{"compound": "non-crystalline In–Ga–Zn oxide with [In]:[Ga]:[Zn] = 4:2:3", "system": "Zn atom (bonded to 4 O; 3.61 Å from the defect) at an O vacancy (charge 0; the missing O was bonded to 2 In and 1 Ga; nearest metals Ga at 1.6 Å, In at 1.8 Å, In at 1.9 Å, In at 3.1 Å and Ga at 3.3 Å)", "method": "r²SCAN", "remark": "such values missed their lab check; a learned potential made the glass", "quadrupole coupling C_Q of ⁶⁷Zn [MHz]": -18.6, "field-gradient asymmetry η": 0.81}
{"compound": "gallium arsenide", "system": "complex of a gallium vacancy and an oxygen substitutional on arsenic (V_Ga–O_As), charge -1, spin 1/2, about Cs symmetry, nucleus: Ga with 4 As at 2.44 to 2.47 Å, 2.44 Å from the atom with the most spin, mean of 2 alike", "method": "PBEsol on HSE06 geometries", "net spin on the atom (in its Voronoi cell) [electrons]": 0.009}
{"compound": "4H-SiC (P63mc) with a substitutional Ge concentration of 3.0×10²¹/cm³ (6.25% of C lattice sites)", "system": "periodic array of neutral dopants, site beside 4 Si (hexagonal), at the undoped r2SCAN lattice, site symmetry 3m, no spin-orbit coupling", "method": "HSE06 on r2SCAN geometries", "remark": "not checked against measurements; another form is close in energy, and other methods may prefer it", "band velocity relative to the undoped band's (corrected for the array's band folding, conduction band, at the level that one electron per dopant would reach)": 0.97, "spectral weight kept by the unfolded band (conduction band, at the level that one electron per dopant would reach) [%]": 81, "share of the band on Ge (conduction band, at the level that one electron per dopant would reach) [%]": 5.3, "share of the band on the replaced atom before doping (conduction band, at the level that one electron per dopant would reach) [%]": 1.6}
{"compound": "amorphous InGaZnO4 quenched at 3 K/ps", "system": "O atom (bonded to 2 In and 1 Ga; to 3 In and 1 Ga without the defect; 1.84 Å from the defect) at interstitial H (charge -1; as a hydroxyl; nearest metals In at 2.5 Å, Zn at 2.6 Å, In at 2.6 Å, Ga at 2.8 Å and Zn at 2.8 Å)", "method": "HSE06 on r2SCAN geometries", "remark": "such values missed their lab check; a learned potential made the glass; it may ionize in a larger cell; metals trap two of the electrons, and in HSE06 such forms are almost never as stable as charge +1", "quadrupole coupling C_Q of ¹⁷O [MHz]": 3.19}
{"compound": "the gas-phase dissociative electron attachment e⁻ + Mo(iPrCp)2 → Mo(iPrCp)⁻ + iPrCp", "method": "r2SCAN-D4//ωB97X-D3(BJ)", "remark": "not checked against measurements", "thermochemical threshold energy at 0 K [eV]": 4.14}
{"compound": "cyclo[CH2CH2CH2CH2CHCH] adsorbed on Mo(110)", "method": "optB88-vdW//rev-vdW-DF2", "remark": "the same calculation in rev-vdW-DF2 missed its lab check on binding energies", "harmonic free energy of adsorption at 10 Pa (200 °C) [eV]": -0.37, "harmonic free energy of adsorption at 10 Pa (300 °C) [eV]": -0.09, "harmonic free energy of adsorption at 10 Pa (400 °C) [eV]": 0.18}
{"compound": "bare α-Al2O3(0001)", "system": "surface O atom (bonded to 2 Al, and to Nb of the adsorbate; 0.3 Å above the adsorbate-free surface's top heavy atom) beside reacted NbCl5 (split into Cl4Nb (on Al and O) and Cl (on Al)), coverage 0.73 per nm²", "method": "r2SCAN on r2SCAN+rVV10 geometries", "remark": "other products may be lower", "Bader charge of O (ground state) [e]": -1.32, "Bader charge of O (with the core hole, counting its charge) [e]": -0.84}
{"compound": "m-HfO2 (P21/c) with Zr on 50% of cation sites, layered dopant ordering in contiguous cation planes normal to the polar-phase c axis", "system": "stress-free, Hf16Zr16O64 cell", "method": "HSE06 on r2SCAN+rVV10 geometries", "calculated band gap (counting any defect levels) [eV]": 5.38}
{"compound": "zinc-blende GeSi", "system": "hafnium substitutional on silicon (Hf_Si), with the pure elements as reservoirs", "method": "r2SCAN with HSE06 band edges", "remark": "not checked against measurements", "formation energy with Fermi level in mid gap [eV]": 2.16, "most stable charge with Fermi level in mid gap [e]": 0.00}
{"compound": "gaseous GaH2(NHtBu)", "system": "name: (tert-butylamido)dihydridogallium", "method": "B2GP-PLYP-D3(BJ)//ωB97X-D3(BJ)", "remark": "not checked against measurements; the ion is at best metastable", "adiabatic electron affinity [eV]": -0.14, "anion vertical detachment energy [eV]": 0.65}
{"compound": "2H-MoS2 (P63/mmc) with As on 1% of the S sites (3.7×10²⁰ cm⁻³)", "system": "bulk layered crystal, periodic array of neutral dopants, at the undoped r2SCAN+rVV10 lattice, no spin-orbit coupling", "method": "TASK on r2SCAN+rVV10 geometries", "remark": "not checked against measurements", "shift of the valence band edge on doping (aligned at the host's cores) [eV]": 0.043, "spectral weight kept by the valence band edge [%]": 98, "share of the valence band edge on As [%]": 1.1, "shift of the conduction band edge on doping (aligned at the host's cores) [eV]": 0.008, "spectral weight kept by the conduction band edge [%]": 98, "share of the conduction band edge on As [%]": 0.1}
{"compound": "the gas-phase dissociative ionization e⁻ + VOCl2 → VCl2⁺ + O + 2 e⁻", "method": "CCSD(T)//ωB97X-D3(BJ)", "remark": "not checked against measurements; some of this molecule's thresholds have a large triples correction", "thermochemical threshold energy at 0 K [eV]": 15.16}
{"compound": "B interstitial within a freestanding 2H-MoSe2 monolayer", "method": "rev-vdW-DF2", "remark": "not checked against measurements", "formation energy when neutral (from α-B) [eV]": 2.72}
{"compound": "non-crystalline In–Ga–Zn oxide with [In]:[Ga]:[Zn] = 3:1:2", "system": "Ga atom (bonded to 4 O; 3.80 Å from the defect) at an O vacancy holding one H (charge +1; as H on metal; the missing O was bonded to 2 In and 1 Ga; nearest metals In at 2.0 Å, In at 2.4 Å, Ga at 2.4 Å, Ga at 3.2 Å and Zn at 3.5 Å)", "method": "LAK on r2SCAN geometries", "remark": "such values missed their lab check; a learned potential made the glass", "quadrupole coupling C_Q of ⁷¹Ga [MHz]": 22.6}
{"compound": "adsorbed Rh atom on fcc-Rh(331)", "system": "in a larger cell of 180 sites, ideal cut", "method": "RPBE", "remark": "the same calculation in r2SCAN missed its lab check", "migration barrier (along [-110]) [eV]": 0.57}
{"compound": "rutile TiO2 supercell (16 formula units) containing 1 oxygen vacancy and 2 Al substituting for Ti", "system": "lowest arrangement found, (101) film clamped to the lattice of MoO2, space group P1, the ideal rutile cell's axes, single domain at 0 K and fixed strain", "method": "GGA-PBEsol", "remark": "the same calculation in r2SCAN+rVV10 missed its lab check; the rutile cell can't hold a distortion that may lower it; for one orientation of the dopants; the cell is polar, so this may be a frozen ferroelectric's response; undoped rutile TiO2 comes out much too soft", "lowest principal static permittivity": 28.5, "middle principal static permittivity": 117, "highest principal static permittivity": 277}